amorphous Si44C31H25 (mass density 2.415 g cm⁻³)
functional: r2SCAN+rVV10
remark: a learned potential made the glass
Young's modulus: 176 GPa
average bond length: 1.958 Å
formation energy relative to the pure elements: 0.104 eV atom⁻¹
pressure: -2.5 GPa

amorphous C42H38Si20 at 1.553 g/cm³
functional: r2SCAN+rVV10
remark: a learned potential made the glass
Young's modulus: 67.2 GPa
average bond length: 1.818 Å
formation energy relative to the pure elements: 0.0892 eV atom⁻¹
pressure: -0.31 GPa

amorphous Si72B18H10 (mass density 2.249 g cm⁻³)
functional: r2SCAN+rVV10
remark: a learned potential made the glass
Young's modulus: 110 GPa
mean coordination number ⟨r⟩: 4.23
average bond length: 2.226 Å
formation energy relative to the pure elements: 0.279 eV atom⁻¹
pressure: 0.014 GPa

amorphous Si86N14 (mass density 2.564 g cm⁻³)
functional: r2SCAN+rVV10
remark: a learned potential made the glass
Young's modulus: 139 GPa
mean coordination number ⟨r⟩: 3.89
average bond length: 2.217 Å
formation energy relative to the pure elements: 0.00867 eV atom⁻¹
pressure: 2.8 GPa

amorphous Si65C25O10 (mass density 2.229 g cm⁻³)
functional: r2SCAN+rVV10
remark: a learned potential made the glass
Young's modulus: 118 GPa
average bond length: 2.068 Å
formation energy relative to the pure elements: -0.116 eV atom⁻¹
pressure: -5.6 GPa

amorphous Si76C24 (mass density 2.550 g cm⁻³)
functional: r2SCAN+rVV10
remark: a learned potential made the glass
Young's modulus: 158 GPa
average bond length: 2.155 Å
formation energy relative to the pure elements: 0.239 eV atom⁻¹
pressure: -2.4 GPa

amorphous B71N29 at 2.458 g/cm³
functional: r2SCAN+rVV10
remark: a learned potential made the glass
Young's modulus: 323 GPa
mean coordination number ⟨r⟩: 4.23
average bond length: 1.640 Å
formation energy relative to the pure elements: -0.386 eV atom⁻¹
pressure: 1.5 GPa

amorphous Si83N17 (mass density 2.543 g cm⁻³)
functional: r2SCAN+rVV10
remark: a learned potential made the glass
Young's modulus: 132 GPa
mean coordination number ⟨r⟩: 3.83
average bond length: 2.188 Å
formation energy relative to the pure elements: -0.0587 eV atom⁻¹
pressure: 2.2 GPa

amorphous Si47C5N48 (mass density 2.878 g cm⁻³)
functional: r2SCAN+rVV10
remark: a learned potential made the glass
Young's modulus: 249 GPa
average bond length: 1.813 Å
formation energy relative to the pure elements: -0.831 eV atom⁻¹
pressure: -6.0 GPa

amorphous Si62N38 at 2.712 g/cm³
functional: r2SCAN+rVV10
remark: a learned potential made the glass
Young's modulus: 187 GPa
mean coordination number ⟨r⟩: 3.63
average bond length: 1.978 Å
formation energy relative to the pure elements: -0.568 eV atom⁻¹
pressure: -0.97 GPa

amorphous Si38C56H6 (mass density 2.234 g cm⁻³)
functional: r2SCAN+rVV10
remark: a learned potential made the glass
Young's modulus: 177 GPa
average bond length: 1.844 Å
formation energy relative to the pure elements: 0.372 eV atom⁻¹
pressure: -4.9 GPa

amorphous Si54N40H6 (mass density 2.490 g cm⁻³)
functional: r2SCAN+rVV10
remark: a learned potential made the glass
Young's modulus: 166 GPa
average bond length: 1.925 Å
formation energy relative to the pure elements: -0.637 eV atom⁻¹
pressure: -4.4 GPa

amorphous Si58C22H12O8 (mass density 1.994 g cm⁻³)
functional: r2SCAN+rVV10
remark: a learned potential made the glass
Young's modulus: 84.2 GPa
average bond length: 2.058 Å
formation energy relative to the pure elements: -0.0736 eV atom⁻¹
pressure: -3.8 GPa

amorphous Si64C36 (mass density 2.618 g cm⁻³)
functional: r2SCAN+rVV10
remark: a learned potential made the glass
Young's modulus: 197 GPa
average bond length: 2.058 Å
formation energy relative to the pure elements: 0.249 eV atom⁻¹
pressure: -5.3 GPa

amorphous Si63H37 (mass density 2.173 g cm⁻³)
functional: r2SCAN+rVV10
remark: a learned potential made the glass
Young's modulus: 83.5 GPa
mean coordination number ⟨r⟩: 4.01
average bond length: 2.312 Å
formation energy relative to the pure elements: 0.214 eV atom⁻¹
pressure: 6.3 GPa

amorphous Si25C64N5H6 (mass density 2.289 g cm⁻³)
functional: r2SCAN+rVV10
remark: a learned potential made the glass
Young's modulus: 192 GPa
mean coordination number ⟨r⟩: 3.41
average bond length: 1.719 Å
formation energy relative to the pure elements: 0.332 eV atom⁻¹
pressure: -2.9 GPa